[rev-vdW-DF2] supported Ru_2 cluster on (2×1) Si(100) with a non-alternating OH/H termination (one of each per dimer, OH on one side of the row only), lowest energy found, reactions with the surface allowed (remark: the same calculation in r2SCAN+rVV10 missed its lab check; may include a change of the surface itself; an atom lies within the surface; the lowest form lies wholly beneath the top layer; it reacts with the surface, and a lower structure may well be missing): energy gain per atom on clustering of isolated adatoms (positive if clustering is favourable) = 0.38 eV, energy per atom relative to the bulk metal = 0.61 eV, per-atom atomisation energy of the adsorbed cluster into gas-phase atoms, leaving the clean slab = 6.55 eV
[rev-vdW-DF2] cluster of 5 In atoms on α-cristobalite SiO2(101) terminated by 2.4 OSi(CH3)3 and 2.4 OH groups per square nanometer, minimum-energy configuration found, non-reacted with the surface (remark: the same calculation in r2SCAN+rVV10 missed its lab check; an atom lies within the surface; may include a change of the surface itself; includes the cost of raising sunken adatoms to the surface; rests on an intact structure that is metastable against reacting with the surface; a cluster changed between flat and heaped in this method; the flat form may be barely stable, or a saddle): energy gain per atom on clustering of isolated adatoms (positive if clustering is favourable) = 0.91 eV, detachment energy of one atom to an isolated adatom = 1.34 eV
[r²SCAN+rVV10] 5-atom indium cluster on the bare (0001) face of β-Si3N4, minimum-energy configuration found, non-reacted with the surface (remark: this method missed its lab check; the surface is metastable, as it has a lower form): energy gain per atom on clustering of isolated adatoms (positive if clustering is favourable) = 0.29 eV, detachment energy of one atom to an isolated adatom = 0.62 eV, per-atom atomisation energy of the adsorbed cluster into gas-phase atoms, leaving the clean slab = 3.38 eV, energy to split into supported clusters of 3 and 2 atoms = 0.54 eV
[RPBE] Mg_4 on F-terminated TiN(111), F filling every site of the next N layer, minimum-energy configuration found, non-reacted with the surface (remark: the same calculation in r2SCAN+rVV10 missed its lab check; a cluster changed between flat and heaped in this method; an idealized termination): energy gain per atom on clustering of isolated adatoms (positive if clustering is favourable) = 0.32 eV, detachment energy of one atom to an isolated adatom = 0.37 eV, energy per atom relative to the bulk metal = 0.99 eV, per-atom atomisation energy of the adsorbed cluster into gas-phase atoms, leaving the clean slab = 0.34 eV, energy to split into supported clusters of 2 and 2 atoms = 0.50 eV